Simulation summary

Formula & Symmetry & Functional & Result \\
\hline
Br$_{6}$K$_{2}$LaNa & P2$_{1}$/c & r2SCAN+rVV10 & electron DOS mass m$_{de}$ 40 m_e; effective density of states in the conduction band at 300 K 6.3e+21 cm⁻³; splitting between the lowest and second-lowest conduction bands 0.00 eV; effective mass of a hole (m*$_{h}$) 7.6 m_e; m$_{h}$* (DOS) 9.7 m_e; N$_{V}$ (300 K) 7.6e+20 cm⁻³ \\
LiBa3TcO6 & C2/c & r²SCAN & magnitude of the Tc quadrupole coupling constant 27.8 MHz; highest ν$_{NQR}$(Tc) 4.60 MHz \\
CeCoHP & P4/nmm & r²SCAN & E$_{form}$ -1.0 eV atom⁻¹ \\
rhombohedral RbCeIn2I6 & R3 & r2SCAN+U & N$_{V}$ (300 K) 1.7e+19 cm⁻³; E(VB) − E(VB−1) in the spin channel of the valence-band maximum 0.45 eV; splitting between the highest spin-up and highest spin-down valence states 0.01 eV \\
Ga$_{3}$Ge$_{2}$RhY$_{3}$ & P-62m & r²SCAN & dip position in the reflection spectrum 580 nm; minimum reflectance of the dip 50 % \\
Au$_{4}$LaY$_{5}$ & P4/mmm & r²SCAN & reflectivity for light of wavelength 450 nm 44 %; reflectivity for light of wavelength 550 nm 53 %; reflectivity for light of wavelength 633 nm 59 %; reflectivity for light of wavelength 650 nm 60 % \\
SrMg2F6 & P-31m & HSE06 & theoretical E$_{g}$^dir 9.48 eV; bandgap calculated with spin–orbit coupling (SOC) 9.38 eV \\
FeLuO$_{6}$Te & P-31c & r2SCAN+U & energy above the ground-state hull 4 meV per atom; density ρ 6.93 g/cm^3; E$_{form}$ (SOC) -2.163 eV atom⁻¹ \\
BrLaO$_{4}$W & C2/m & r²SCAN & volume per atom 20 A^3/atom \\
F$_{6}$MgNa$_{2}$Pb & R3 & r²SCAN & number of electrons in occupied 6s states per Pb atom 1.9; centroid of the occupied Pb 6s PDOS (E$_{VBM}$ = 0) -4.38 eV; number of electrons in occupied 6p states per Pb atom 0.7; centroid of the occupied Pb 6p PDOS (E$_{VBM}$ = 0) -3.20 eV; number of electrons in occupied 2p states per F atom 5.8; centroid of the occupied F 2p PDOS (E$_{VBM}$ = 0) -2.42 eV \\
GaSn$_{3}$Zr$_{5}$ & P6$_{3}$/mcm & r²SCAN & average interband contribution to Im(ε) in the 800–2500 nm range 25 \\
BiTe$_{2}$ & C2/m & HSE06+SOC & m$_{e}$* 0.12 m_e \\